First-principles data

Formula & System & Method & Remark & IR intensity per cell with the field normal to the surface [km/mol] \\
\hline
alpha-cristobalite SiO2 (101) surface carrying 4.9 × 10¹⁴ single silanols/cm² & band of the bend of OH bonded to Si (mixed with the Si-O stretch of OH bonded to Si; 2 modes per cell) at the reacting site after the step O-HfI3* + H2O → O-HfI2(OH)* + HI (earlier: HfI4 binds at O-H and loses I as HI), 1.6 nm² cell & DFT-PBEsol & not checked against measurements; the product may have lower forms & 110 \\